Computed values

compound; symmetry; system; method; remark; result; measured
Sr2RuFeO6; P4/mmm; -; PBEsol; -; magnetization M 0.47 μ_B/atom; -
Sc4GaN5; R-3m; on the lattice of Sc4InN5; PBE; -; "average nearest-neighbor distance 2.269 Å; ⟨dNN⟩ (Ga site, 6-fold coordination) 2.233 Å"; -
BaSrHf2O6; P4/mmm; +0.8% equibiaxial strain in (001); MACE-MPA-0 (machine-learned potential); -; "strain energy Es 2.019 meV per atom; half-trace of the in-plane stress tensor (compression negative) 2.739 GPa"; -
potassium hexafluoronickelate; Fm-3m; fixed Rb2NiF6 cell; PBEsol; -; CBM effective mass 3.71 m_e; -
rock-salt thallous bromide; -; -; PBE; without LO-TO splitting; maximum zone-center phonon frequency (no LO-TO splitting) 46 cm-1; TlBr (Pm-3m): zone-centre TO phonon 43 cm⁻¹ (table mostly at 300 K)
ZrGeTe4; Cmc21; -; r2SCAN; doubtful: it includes the strain energy of another functional's geometry; E_form -0.57 eV/atom; -
SnGe3Te4; R-3m; +2.4% biaxial strain in the (10-10) plane, other dimensions held; PBEsol; -; "strain energy Es 11.92 meV per atom; half-trace of the in-plane stress tensor (compression negative) 2.865 GPa"; -
Nb2CN; P4/mmm; -0.5% equibiaxial strain in (001); r2SCAN; -; "density of states N(E) averaged over approximately EF ± 0.2 eV 0.423 states/eV per atom; mean Fermi velocity ⟨vF⟩ 8.065 10⁵ m/s; strain energy Es 1.221 meV per atom; half-trace of the in-plane stress tensor (compression negative) -3.635 GPa"; -
WMo3S8; Pmm2; -; SCAN; doubtful; CBM effective mass 0.70 m_e; -
Sc3PbC; Pm-3m; +1.5% biaxial strain in the (001) plane; r2SCAN; -; density of states N(E) averaged over approximately EF ± 0.2 eV 0.515 states/eV per atom; -
InGaPSb; Cm; -; PBEsol; -; E_form -0.15 eV/atom; -
scandium trifluoride; Pm-3m; -; revPBE; -; calculated E_gap 6.07 eV; -